Relaxed structures from a DFT study of the reaction N-SiH(NH2)(NMe2)* + NH3 → N-SiH(NH2)2* + HNMe2 (co-reactant's ligand exchange; following N-H* + SiH(NMe2)3 → N-SiH(NMe2)2* + HNMe2 and then N-SiH(NMe2)2* + NH3 → N-SiH(NH2)(NMe2)* + HNMe2; the grafted Si is bonded to one NH of the surface) on β-Si3N4(0001) with 6.0 NH2 and 6.0 NH per nm²

They can include metastable forms, forms that only their symmetry keeps from distorting, and reference structures, such as a clean host or a free molecule. Many lattices were held, and may come from another functional. Learned potentials proposed many of the starting structures, and made any amorphous part.

A slab (2 C, 53 H, 71 N and 46 Si atoms), relaxed in r2SCAN+rVV10 with the first 60 atoms held:
172
Lattice="13.1581 0 0 -6.5791 11.3953 0 0 0 25" pbc="T T F"
H 10.907 0.976 6
H 6.859 1.361 6
H 1.971 1.461 6
H 4.328 4.775 6
H 0.28 5.159 6
H 8.55 5.26 6
H -2.251 8.573 6
H 6.859 8.958 6
H 1.971 9.058 6
H 4.546 1.866 6.36
H -0.657 2.727 6.36
H 9.269 3.005 6.359
H -2.033 5.664 6.36
H 5.922 6.525 6.36
H 2.689 6.803 6.359
H 4.546 9.463 6.36
H -0.657 10.323 6.36
H -3.89 10.602 6.359
N 8.772 0 7.197
Si 10.487 0.212 7.197
Si 7.731 1.379 7.197
Si 1.52 2.207 7.197
N -0.203 2.392 7.197
N 4.609 2.426 7.197
N 8.752 2.779 7.197
N 2.193 3.798 7.197
Si 3.908 4.011 7.197
Si 1.152 5.177 7.197
Si 8.099 6.006 7.197
N -1.97 6.225 7.197
N 6.376 6.191 7.197
N 2.173 6.577 7.197
N -4.386 7.597 7.197
Si -2.672 7.809 7.197
Si 7.731 8.975 7.197
Si 1.52 9.804 7.197
N -0.203 9.989 7.197
N 4.609 10.023 7.197
N -4.406 10.375 7.197
N 4.386 0 8.649
N 10.985 1.02 8.649
N 1.97 1.372 8.649
N 6.783 1.406 8.649
Si 5.059 1.591 8.649
Si -1.152 2.42 8.649
Si 9.251 3.586 8.649
N -2.193 3.799 8.649
N 4.406 4.818 8.649
N 0.203 5.205 8.649
N 8.549 5.171 8.649
Si -1.52 5.389 8.649
Si 5.427 6.218 8.649
Si 2.672 7.384 8.649
N 4.386 7.597 8.649
N -2.173 8.617 8.649
N 1.97 8.969 8.649
N 6.782 9.003 8.649
Si 5.059 9.188 8.649
Si -1.152 10.017 8.649
Si -3.908 11.183 8.649
N 8.772 -0.001 10.133
Si 10.493 0.2 10.102
Si 7.738 1.39 10.102
Si 1.506 2.208 10.101
N -0.219 2.392 10.093
N 4.618 2.414 10.094
N 8.759 2.792 10.095
N 2.193 3.799 10.133
Si 3.915 3.999 10.101
Si 1.159 5.189 10.101
Si 8.086 6.006 10.102
N -1.962 6.212 10.094
N 6.361 6.19 10.094
N 2.183 6.59 10.094
N -4.386 7.597 10.132
Si -2.665 7.797 10.102
Si 7.738 8.988 10.102
Si 1.505 9.804 10.101
N -0.219 9.989 10.092
N 4.618 10.009 10.095
N -4.4 10.39 10.094
N 4.384 0.002 11.642
N 10.993 1.001 11.555
N 1.951 1.376 11.555
N 6.795 1.421 11.556
Si 5.076 1.587 11.555
Si -1.163 2.408 11.555
Si 9.246 3.602 11.557
N -2.193 3.798 11.645
N 4.414 4.8 11.556
N 0.216 5.221 11.555
N 8.532 5.176 11.556
Si -1.505 5.385 11.555
Si 5.419 6.206 11.556
Si 2.67 7.4 11.553
N 4.389 7.597 11.649
N -2.168 8.601 11.555
N 1.949 8.97 11.556
N 6.796 9.019 11.557
Si 5.076 9.185 11.557
Si -1.166 10.007 11.551
Si -3.913 11.199 11.555
N -0.155 2.427 12.934
N 4.565 2.449 12.94
N 8.754 2.727 12.939
N 6.425 6.22 12.938
N -2.018 6.251 12.935
N 2.191 6.512 12.938
N -0.159 10.031 12.927
N 4.558 10.051 12.938
N -4.402 10.323 12.939
Si 10.478 0.233 13.022
Si 7.723 1.366 13.019
Si 1.537 2.209 13.018
Si 3.901 4.02 13.017
Si 1.145 5.157 13.017
Si 8.12 6.009 13.02
Si -2.678 7.825 13.02
Si 7.725 8.961 13.02
Si 1.533 9.816 13.014
N 8.773 0.004 13.18
N 2.196 3.797 13.181
N -4.384 7.6 13.183
H 4.142 1.815 13.62
H 9.516 2.671 13.618
H -0.494 3.109 13.615
H -2.434 5.618 13.62
H 2.975 6.417 13.589
H 6.087 6.903 13.617
H 4.164 9.416 13.631
H -3.643 10.279 13.62
H -0.508 10.707 13.607
H 1.829 7.945 14.292
N 10.918 1.147 14.417
N 6.729 1.292 14.436
N 2.1 1.375 14.424
N 4.339 4.931 14.421
N 0.14 5.093 14.419
N 8.683 5.178 14.425
N -2.225 8.717 14.43
N 2.006 8.944 14.419
N 6.72 8.891 14.425
H 11.899 1.366 14.531
H -0.523 5.846 14.548
H 1.786 0.423 14.554
H 6.065 2.045 14.563
H 8.383 4.222 14.558
H 5.32 5.139 14.552
H -1.234 8.859 14.581
H 6.065 9.648 14.569
H 10.514 0.792 15.275
H 7.259 1.123 15.283
H 2.027 1.908 15.28
H 3.91 4.609 15.279
H 0.636 4.893 15.278
H 8.63 5.71 15.283
H -2.665 8.386 15.28
H 7.213 8.663 15.28
H -0.122 10.375 15.957
Si 2.071 9.453 16.052
H 3.072 10.549 16.176
H 4.411 7.255 16.405
H 2.138 6.235 16.601
N 0.496 9.882 16.589
H 4.635 8.911 17.002
N 2.653 8.232 17.113
H 0.812 7.239 17.239
C 4.083 7.982 17.167
C 1.88 7.025 17.33
H 0.359 10.202 17.537
H 4.367 7.59 18.153
H 2.067 6.62 18.333

A slab (2 C, 53 H, 71 N and 46 Si atoms), relaxed in r2SCAN+rVV10 with the first 60 atoms held:
172
Lattice="13.1581 0 0 -6.5791 11.3953 0 0 0 25" pbc="T T F"
H 10.907 0.976 6
H 6.859 1.361 6
H 1.971 1.461 6
H 4.328 4.775 6
H 0.28 5.159 6
H 8.55 5.26 6
H -2.251 8.573 6
H 6.859 8.958 6
H 1.971 9.058 6
H 4.546 1.866 6.36
H -0.657 2.727 6.36
H 9.269 3.005 6.359
H -2.033 5.664 6.36
H 5.922 6.525 6.36
H 2.689 6.803 6.359
H 4.546 9.463 6.36
H -0.657 10.323 6.36
H -3.89 10.602 6.359
N 8.772 0 7.197
Si 10.487 0.212 7.197
Si 7.731 1.379 7.197
Si 1.52 2.207 7.197
N -0.203 2.392 7.197
N 4.609 2.426 7.197
N 8.752 2.779 7.197
N 2.193 3.798 7.197
Si 3.908 4.011 7.197
Si 1.152 5.177 7.197
Si 8.099 6.006 7.197
N -1.97 6.225 7.197
N 6.376 6.191 7.197
N 2.173 6.577 7.197
N -4.386 7.597 7.197
Si -2.672 7.809 7.197
Si 7.731 8.975 7.197
Si 1.52 9.804 7.197
N -0.203 9.989 7.197
N 4.609 10.023 7.197
N -4.406 10.375 7.197
N 4.386 0 8.649
N 10.985 1.02 8.649
N 1.97 1.372 8.649
N 6.783 1.406 8.649
Si 5.059 1.591 8.649
Si -1.152 2.42 8.649
Si 9.251 3.586 8.649
N -2.193 3.799 8.649
N 4.406 4.818 8.649
N 0.203 5.205 8.649
N 8.549 5.171 8.649
Si -1.52 5.389 8.649
Si 5.427 6.218 8.649
Si 2.672 7.384 8.649
N 4.386 7.597 8.649
N -2.173 8.617 8.649
N 1.97 8.969 8.649
N 6.782 9.003 8.649
Si 5.059 9.188 8.649
Si -1.152 10.017 8.649
Si -3.908 11.183 8.649
Si 10.493 0.201 10.101
Si 7.738 1.389 10.103
Si 1.505 2.208 10.102
N -0.219 2.392 10.094
N 4.618 2.413 10.094
N 8.76 2.791 10.093
N 2.192 3.799 10.132
Si 3.914 3.997 10.1
Si 1.158 5.189 10.102
Si 8.086 6.006 10.102
N -1.962 6.212 10.094
N 6.361 6.191 10.094
N 2.182 6.59 10.094
N -4.386 7.597 10.133
Si -2.665 7.797 10.101
Si 7.739 8.988 10.102
Si 1.506 9.803 10.102
N -0.219 9.987 10.093
N 4.618 10.01 10.095
N -4.399 10.39 10.095
N 2.193 11.393 10.131
N 4.386 0.001 11.645
N 10.99 1.002 11.553
N 1.951 1.376 11.556
N 6.798 1.419 11.555
Si 5.081 1.586 11.555
Si -1.164 2.408 11.555
Si 9.243 3.599 11.557
N 10.963 3.798 11.646
N 4.411 4.802 11.552
N 0.214 5.224 11.557
N 8.53 5.175 11.556
Si -1.508 5.384 11.555
Si 5.417 6.206 11.554
Si 2.671 7.4 11.553
N -2.169 8.6 11.555
N 1.948 8.969 11.559
N 6.795 9.019 11.557
Si 5.076 9.187 11.556
Si -1.164 10.007 11.553
Si -3.912 11.2 11.556
N 4.388 7.599 11.651
N -0.155 2.429 12.934
N 4.564 2.452 12.932
N 8.744 2.729 12.938
N -2.024 6.248 12.935
N 6.421 6.219 12.936
N 2.194 6.514 12.94
N -0.161 10.021 12.936
N 4.559 10.056 12.935
N -4.403 10.322 12.939
Si 10.472 0.237 13.021
Si 7.716 1.367 13.032
Si 1.538 2.211 13.017
Si 3.899 4.02 13.011
Si 1.144 5.16 13.018
Si 8.116 6.005 13.019
Si -2.686 7.821 13.013
Si 7.723 8.961 13.019
Si 1.534 9.815 13.017
N 8.769 0.002 13.179
N 2.195 3.8 13.18
N 8.769 7.597 13.185
H 4.16 1.82 13.623
H 9.497 2.684 13.627
H -0.496 3.104 13.619
H -2.446 5.614 13.616
H 2.984 6.402 13.581
H 6.084 6.901 13.616
H 4.176 9.421 13.632
H -3.647 10.279 13.624
H -0.498 10.715 13.606
H 1.87 7.939 14.317
N 10.915 1.153 14.412
N 6.733 1.288 14.429
N 2.097 1.379 14.426
N 4.338 4.93 14.414
N 0.143 5.107 14.425
N 8.674 5.175 14.428
N -2.226 8.719 14.423
N 2.012 8.944 14.431
N 6.717 8.892 14.426
H 11.896 1.365 14.533
H -0.526 5.859 14.528
H -1.235 8.915 14.496
H 1.781 0.426 14.552
H 6.05 1.998 14.639
H 8.368 4.221 14.563
H 5.321 5.126 14.554
H 6.072 9.658 14.573
H 7.045 0.751 15.229
H 10.493 0.82 15.27
H 2.01 1.913 15.281
H 3.893 4.622 15.269
H 0.659 4.964 15.285
H 8.611 5.711 15.284
H -2.595 8.329 15.282
H 7.215 8.666 15.278
H 4.14 7.58 15.616
Si 2.136 9.485 16.038
H 3.15 10.572 16.181
H -0.208 9.756 16.454
N 0.681 10.215 16.596
C 3.947 7.576 16.691
H 4.013 6.534 17.034
N 2.633 8.125 16.989
H 4.758 8.139 17.187
H 0.675 10.745 17.456
C 2.349 8.079 18.409
H 1.361 8.496 18.615
H 2.357 7.04 18.764
H 3.091 8.633 19.012

A slab (2 C, 53 H, 71 N and 46 Si atoms), relaxed in r2SCAN+rVV10 with the first 60 atoms held:
172
Lattice="13.1581 0 0 -6.5791 11.3953 0 0 0 25" pbc="T T F"
H 10.907 0.976 6
H 6.859 1.361 6
H 1.971 1.461 6
H 4.328 4.775 6
H 0.28 5.159 6
H 8.55 5.26 6
H -2.251 8.573 6
H 6.859 8.958 6
H 1.971 9.058 6
H 4.546 1.866 6.36
H -0.657 2.727 6.36
H 9.269 3.005 6.359
H -2.033 5.664 6.36
H 5.922 6.525 6.36
H 2.689 6.803 6.359
H 4.546 9.463 6.36
H -0.657 10.323 6.36
H -3.89 10.602 6.359
N 8.772 0 7.197
Si 10.487 0.212 7.197
Si 7.731 1.379 7.197
Si 1.52 2.207 7.197
N -0.203 2.392 7.197
N 4.609 2.426 7.197
N 8.752 2.779 7.197
N 2.193 3.798 7.197
Si 3.908 4.011 7.197
Si 1.152 5.177 7.197
Si 8.099 6.006 7.197
N -1.97 6.225 7.197
N 6.376 6.191 7.197
N 2.173 6.577 7.197
N -4.386 7.597 7.197
Si -2.672 7.809 7.197
Si 7.731 8.975 7.197
Si 1.52 9.804 7.197
N -0.203 9.989 7.197
N 4.609 10.023 7.197
N -4.406 10.375 7.197
N 4.386 0 8.649
N 10.985 1.02 8.649
N 1.97 1.372 8.649
N 6.783 1.406 8.649
Si 5.059 1.591 8.649
Si -1.152 2.42 8.649
Si 9.251 3.586 8.649
N -2.193 3.799 8.649
N 4.406 4.818 8.649
N 0.203 5.205 8.649
N 8.549 5.171 8.649
Si -1.52 5.389 8.649
Si 5.427 6.218 8.649
Si 2.672 7.384 8.649
N 4.386 7.597 8.649
N -2.173 8.617 8.649
N 1.97 8.969 8.649
N 6.782 9.003 8.649
Si 5.059 9.188 8.649
Si -1.152 10.017 8.649
Si -3.908 11.183 8.649
N 8.772 -0.001 10.132
Si 10.494 0.2 10.102
Si 7.738 1.39 10.102
Si 1.506 2.208 10.101
N -0.219 2.392 10.094
N 4.618 2.413 10.094
N 8.759 2.792 10.095
N 2.194 3.799 10.132
Si 3.915 3.999 10.101
Si 1.159 5.189 10.102
Si 8.086 6.006 10.102
N -1.961 6.212 10.094
N 6.361 6.19 10.094
N 2.182 6.59 10.093
N -4.386 7.597 10.132
Si -2.665 7.797 10.102
Si 7.738 8.987 10.102
Si 1.506 9.804 10.101
N -0.219 9.989 10.092
N 4.618 10.01 10.095
N -4.4 10.39 10.094
N 4.384 0.001 11.642
N 10.994 1.001 11.556
N 1.95 1.376 11.556
N 6.794 1.421 11.557
Si 5.075 1.587 11.555
Si -1.162 2.409 11.556
Si 9.247 3.602 11.557
N -2.193 3.799 11.645
N 4.415 4.799 11.556
N 0.216 5.22 11.556
N 8.532 5.175 11.556
Si -1.504 5.386 11.555
Si 5.419 6.205 11.556
Si 2.671 7.399 11.552
N 4.389 7.596 11.648
N -2.168 8.601 11.555
N 1.95 8.97 11.555
N 6.796 9.02 11.557
Si 5.076 9.184 11.556
Si -1.166 10.007 11.551
Si -3.913 11.199 11.555
N -0.156 2.428 12.936
N 4.566 2.448 12.94
N 8.756 2.725 12.939
N 6.425 6.22 12.937
N -2.016 6.252 12.935
N 2.192 6.511 12.934
N -0.159 10.03 12.926
N 4.557 10.049 12.937
N -4.402 10.323 12.939
Si 10.479 0.232 13.022
Si 7.725 1.365 13.018
Si 1.537 2.209 13.019
Si 3.901 4.02 13.017
Si 1.147 5.157 13.017
Si 8.121 6.009 13.02
Si -2.678 7.825 13.02
Si 7.726 8.961 13.019
Si 1.534 9.816 13.013
N 8.774 0.003 13.178
N 2.197 3.796 13.181
N -4.384 7.6 13.184
H 4.139 1.815 13.62
H 9.518 2.669 13.618
H -0.494 3.108 13.619
H -2.429 5.62 13.622
H 2.969 6.426 13.593
H 6.085 6.9 13.619
H 4.162 9.414 13.628
H -3.64 10.276 13.618
H -0.51 10.699 13.611
H 1.789 7.938 14.29
N 10.919 1.14 14.421
N 6.733 1.295 14.439
N 2.1 1.375 14.424
N 4.339 4.93 14.419
N 0.148 5.102 14.426
N 8.684 5.177 14.424
N -2.231 8.721 14.43
N 1.994 8.932 14.415
N 6.718 8.897 14.427
H 11.899 1.362 14.531
H -0.513 5.858 14.546
H 1.79 0.421 14.55
H 6.065 2.048 14.552
H 8.386 4.22 14.556
H 5.319 5.137 14.559
H -1.242 8.862 14.594
H 6.074 9.666 14.562
H 10.527 0.765 15.277
H 7.28 1.165 15.284
H 2.02 1.907 15.281
H 3.895 4.624 15.276
H 0.661 4.933 15.283
H 8.633 5.708 15.284
H -2.684 8.399 15.276
H 7.22 8.689 15.281
H 4.384 7.983 15.959
H -0.074 10.431 15.97
Si 2.048 9.406 16.052
H 3.064 10.5 16.164
N 0.496 9.899 16.617
C 3.952 7.664 16.913
H 4.03 6.569 16.952
N 2.569 8.085 17.017
H 0.402 10.295 17.543
H 4.578 8.072 17.725
H 1.929 6.505 18.245
C 1.911 7.604 18.209
H 0.867 7.921 18.217
H 2.395 7.966 19.132

A slab (2 C, 53 H, 71 N and 46 Si atoms), relaxed in r2SCAN+rVV10 with the first 60 atoms held:
172
Lattice="13.1581 0 0 -6.5791 11.3953 0 0 0 25" pbc="T T F"
H 10.907 0.976 6
H 6.859 1.361 6
H 1.971 1.461 6
H 4.328 4.775 6
H 0.28 5.159 6
H 8.55 5.26 6
H -2.251 8.573 6
H 6.859 8.958 6
H 1.971 9.058 6
H 4.546 1.866 6.36
H -0.657 2.727 6.36
H 9.268 3.005 6.359
H -2.033 5.664 6.36
H 5.922 6.525 6.36
H 2.69 6.803 6.359
H 4.546 9.463 6.36
H -0.657 10.323 6.36
H -3.89 10.602 6.359
N 8.772 0 7.197
Si 10.487 0.212 7.197
Si 7.731 1.378 7.197
Si 1.52 2.207 7.197
N -0.203 2.392 7.197
N 4.609 2.426 7.197
N 8.752 2.779 7.197
N 2.193 3.798 7.197
Si 3.908 4.011 7.197
Si 1.152 5.177 7.197
Si 8.099 6.006 7.197
N -1.97 6.225 7.197
N 6.376 6.19 7.197
N 2.173 6.577 7.197
N -4.386 7.597 7.197
Si -2.672 7.809 7.197
Si 7.731 8.975 7.197
Si 1.52 9.804 7.197
N -0.203 9.989 7.197
N 4.609 10.023 7.197
N -4.406 10.375 7.197
N 4.386 0 8.649
N 10.985 1.02 8.649
N 1.97 1.372 8.649
N 6.782 1.406 8.649
Si 5.059 1.591 8.649
Si -1.152 2.42 8.649
Si 9.251 3.586 8.649
N -2.193 3.798 8.649
N 4.406 4.818 8.649
N 0.203 5.205 8.649
N 8.549 5.171 8.649
Si -1.52 5.39 8.649
Si 5.427 6.218 8.649
Si 2.672 7.384 8.649
N 4.386 7.597 8.649
N -2.173 8.617 8.649
N 1.97 8.969 8.649
N 6.782 9.003 8.649
Si 5.059 9.188 8.649
Si -1.152 10.017 8.649
Si -3.908 11.183 8.649
Si 10.492 0.201 10.102
Si 7.738 1.389 10.101
Si 1.505 2.208 10.102
N -0.219 2.392 10.094
N 4.616 2.413 10.094
N 8.76 2.791 10.094
N 2.193 3.798 10.133
Si 3.914 3.998 10.101
Si 1.159 5.189 10.102
Si 8.086 6.006 10.102
N -1.961 6.212 10.095
N 6.361 6.19 10.094
N 2.183 6.589 10.093
N -4.386 7.597 10.133
Si -2.664 7.798 10.102
Si 7.739 8.987 10.102
Si 1.505 9.803 10.104
N -0.22 9.989 10.094
N 4.618 10.01 10.094
N -4.401 10.39 10.095
N 2.193 11.393 10.131
N 4.382 0.002 11.644
N 10.993 1.001 11.555
N 1.95 1.376 11.557
N 6.794 1.422 11.554
Si 5.076 1.587 11.556
Si -1.163 2.408 11.557
Si 9.247 3.601 11.556
N -2.192 3.798 11.646
N 4.413 4.799 11.556
N 0.216 5.222 11.557
N 8.533 5.175 11.555
Si -1.505 5.385 11.556
Si 5.419 6.204 11.555
Si 2.67 7.4 11.552
N 4.388 7.597 11.648
N -2.169 8.601 11.556
N 1.945 8.968 11.561
N 6.795 9.016 11.556
Si 5.076 9.184 11.554
Si -1.166 10.009 11.554
Si -3.914 11.199 11.557
N -0.157 2.423 12.938
N 4.569 2.451 12.941
N 8.752 2.727 12.937
N 6.426 6.219 12.934
N -2.018 6.25 12.936
N 2.199 6.507 12.935
N -0.164 10.03 12.934
N 4.561 10.051 12.934
N -4.405 10.322 12.94
Si 10.474 0.231 13.019
Si 7.722 1.365 13.018
Si 1.536 2.208 13.021
Si 3.901 4.02 13.018
Si 1.146 5.156 13.018
Si 8.12 6.006 13.02
Si -2.679 7.824 13.019
Si 7.724 8.959 13.019
Si 1.528 9.816 13.023
N 8.771 0.003 13.167
N 2.196 3.796 13.184
N -4.385 7.598 13.186
H 4.153 1.817 13.625
H 9.51 2.676 13.62
H -0.5 3.097 13.624
H -2.432 5.617 13.622
H 2.989 6.397 13.577
H 6.086 6.897 13.617
H 4.158 9.415 13.62
H -3.643 10.273 13.619
H -0.506 10.704 13.62
H 1.879 7.926 14.236
N 10.909 1.128 14.426
N 6.734 1.284 14.431
N 2.1 1.376 14.426
N 4.342 4.938 14.416
N 0.147 5.103 14.425
N 8.679 5.175 14.426
N -2.231 8.723 14.426
N 2.009 8.927 14.413
N 6.714 8.893 14.43
H -0.514 5.859 14.549
H 1.792 0.422 14.556
H 11.889 1.334 14.566
H 6.075 2.032 14.596
H 8.377 4.22 14.562
H 5.326 5.127 14.555
H -1.246 8.921 14.552
H 6.076 9.669 14.558
H 10.469 0.797 15.276
H 7.239 1.032 15.271
H 2.034 1.908 15.283
H 3.893 4.646 15.275
H 0.652 4.916 15.282
H 8.63 5.71 15.283
H -2.653 8.393 15.284
H 7.234 8.711 15.28
H 4.155 7.973 16.009
Si 2.184 9.32 16.068
H 2.449 10.782 16.167
N 3.409 8.262 16.627
H -0.584 7.582 16.718
H -0.985 10.121 16.714
N 0.847 9.104 17.131
H 1.045 7.021 17.156
H 0.365 11.139 17.251
C 0.291 7.785 17.359
C -0.109 10.163 17.383
H 3.691 8.24 17.595
H -0.033 7.675 18.404
H -0.478 10.108 18.416

A slab (2 C, 53 H, 71 N and 46 Si atoms), relaxed in r2SCAN+rVV10 with the first 60 atoms held:
172
Lattice="13.1581 0 0 -6.5791 11.3953 0 0 0 27.5" pbc="T T F"
H 10.907 0.976 6
H 6.859 1.361 6
H 1.971 1.461 6
H 4.328 4.775 6
H 0.28 5.159 6
H 8.55 5.26 6
H -2.251 8.573 6
H 6.859 8.958 6
H 1.971 9.058 6
H 4.546 1.866 6.36
H -0.657 2.727 6.36
H 9.268 3.005 6.359
H -2.033 5.664 6.36
H 5.922 6.525 6.36
H 2.69 6.803 6.359
H 4.546 9.463 6.36
H -0.657 10.323 6.36
H -3.89 10.602 6.359
N 8.772 0 7.197
Si 10.487 0.212 7.197
Si 7.731 1.378 7.197
Si 1.52 2.207 7.197
N -0.203 2.392 7.197
N 4.609 2.426 7.197
N 8.752 2.779 7.197
N 2.193 3.798 7.197
Si 3.908 4.011 7.197
Si 1.152 5.177 7.197
Si 8.099 6.006 7.197
N -1.97 6.225 7.197
N 6.376 6.19 7.197
N 2.173 6.577 7.197
N -4.386 7.597 7.197
Si -2.672 7.809 7.197
Si 7.731 8.975 7.197
Si 1.52 9.804 7.197
N -0.203 9.989 7.197
N 4.609 10.023 7.197
N -4.406 10.375 7.197
N 4.386 0 8.649
N 10.985 1.02 8.649
N 1.97 1.372 8.649
N 6.782 1.406 8.649
Si 5.059 1.591 8.649
Si -1.152 2.42 8.649
Si 9.251 3.586 8.649
N -2.193 3.798 8.649
N 4.406 4.818 8.649
N 0.203 5.205 8.649
N 8.549 5.171 8.649
Si -1.52 5.39 8.649
Si 5.427 6.218 8.649
Si 2.672 7.384 8.649
N 4.386 7.597 8.649
N -2.173 8.617 8.649
N 1.97 8.969 8.649
N 6.782 9.003 8.649
Si 5.059 9.188 8.649
Si -1.152 10.017 8.649
Si -3.908 11.183 8.649
Si 10.492 0.201 10.102
Si 7.738 1.389 10.101
Si 1.505 2.208 10.102
N -0.219 2.392 10.094
N 4.616 2.413 10.095
N 8.761 2.791 10.094
N 2.193 3.798 10.132
Si 3.914 3.998 10.101
Si 1.159 5.189 10.101
Si 8.086 6.007 10.101
N -1.962 6.212 10.094
N 6.361 6.19 10.094
N 2.183 6.589 10.093
N -4.386 7.597 10.132
Si -2.664 7.798 10.102
Si 7.738 8.987 10.101
Si 1.505 9.803 10.103
N -0.22 9.989 10.094
N 4.617 10.01 10.094
N -4.4 10.39 10.095
N 2.193 11.394 10.13
N 4.383 0.002 11.645
N 10.993 1.002 11.554
N 1.95 1.376 11.557
N 6.794 1.422 11.554
Si 5.076 1.587 11.556
Si -1.162 2.408 11.556
Si 9.247 3.601 11.556
N -2.192 3.798 11.647
N 4.413 4.799 11.555
N 0.216 5.222 11.556
N 8.533 5.175 11.555
Si -1.505 5.386 11.556
Si 5.418 6.205 11.555
Si 2.669 7.4 11.552
N 4.388 7.597 11.649
N -2.168 8.601 11.556
N 1.945 8.969 11.56
N 6.795 9.016 11.556
Si 5.076 9.184 11.554
Si -1.165 10.009 11.554
Si -3.914 11.199 11.557
N -0.157 2.423 12.938
N 4.569 2.451 12.941
N 8.753 2.728 12.937
N 6.426 6.22 12.935
N -2.018 6.251 12.936
N 2.197 6.507 12.936
N -0.163 10.029 12.933
N 4.561 10.051 12.934
N -4.405 10.322 12.94
Si 10.474 0.231 13.018
Si 7.723 1.365 13.017
Si 1.537 2.208 13.02
Si 3.901 4.02 13.017
Si 1.146 5.156 13.017
Si 8.12 6.007 13.019
Si -2.68 7.825 13.018
Si 7.723 8.959 13.018
Si 1.529 9.817 13.022
N 8.772 0.003 13.165
N 2.197 3.797 13.181
N -4.385 7.598 13.184
H 4.152 1.818 13.625
H 9.511 2.675 13.62
H -0.499 3.097 13.624
H -2.433 5.618 13.621
H 2.988 6.397 13.577
H 6.087 6.898 13.617
H 4.157 9.415 13.62
H -3.643 10.272 13.619
H -0.504 10.705 13.619
H 1.881 7.928 14.237
N 10.909 1.128 14.425
N 6.734 1.283 14.43
N 2.101 1.376 14.425
N 4.341 4.94 14.415
N 0.147 5.1 14.424
N 8.679 5.175 14.425
N -2.232 8.726 14.424
N 2.01 8.929 14.414
N 6.714 8.892 14.43
H -0.516 5.855 14.548
H -1.247 8.924 14.549
H 1.794 0.421 14.553
H 11.888 1.336 14.565
H 6.074 2.03 14.594
H 8.378 4.219 14.556
H 5.325 5.13 14.552
H 6.075 9.668 14.557
H 10.47 0.797 15.275
H 7.24 1.032 15.27
H 2.03 1.907 15.283
H 3.894 4.645 15.274
H 0.653 4.917 15.281
H 8.62 5.707 15.283
H -2.652 8.394 15.283
H 7.236 8.714 15.28
H 4.152 7.979 16.014
Si 2.182 9.324 16.068
H 2.447 10.787 16.166
N 3.405 8.266 16.631
H -0.586 7.59 16.691
H -0.987 10.129 16.701
H 1.037 7.025 17.148
N 0.841 9.109 17.127
H 0.361 11.144 17.248
C 0.281 7.79 17.344
C -0.115 10.168 17.375
H 3.686 8.246 17.599
H -0.057 7.677 18.384
H -0.49 10.112 18.406
